Simulation summary

compound  symmetry  system  method  remark  result
TiWAl  P63/mmc  -  DFT-HSE06  without LO-TO splitting  top optical phonon 396 cm-1
Pb2SnSSe2  P-3m1  -1% biaxial strain in the (10-10) plane  HISS  -  volume 27.2 Å³/atom
monoclinic Sc2GaAlN4  #12  under an applied pressure of 4 GPa  DFT-r2SCAN  -  calculated band gap 1.51 eV
triclinic MgCd3Zn2Se6  #1  -  DFT-r2SCAN  -  energy of formation -0.90 eV/atom
orthorhombic Eu4AgAs  #65  -  SOGGA  -  net moment 4.92 μB/atom
trigonal Sn2BO3Br  #150  -  DFT-PBEsol  -  long-wavelength refractive index (mean over directions) 2.276
cubic ordered Mg0.25Hg0.75Te  #215  -  DFT-PBEsol  without LO-TO splitting  top optical phonon 241 cm-1
monoclinic LuAlBr4Cl2  #5  -  r2SCAN+D3(BJ)  doubtful  mean electron mass 0.80 m_e